{"compound": "TiNi₂Si₆", "space_group": "Immm", "system": "-1% biaxial strain in the (010) plane", "method": "PBEsol", "DOS within ~0.2 eV of EF [states/eV per atom]": 0.412, "energy difference ΔE with respect to the unstrained lattice [meV atom⁻¹]": 1.783, "half-trace of the in-plane stress tensor (compression negative) [GPa]": -2.126}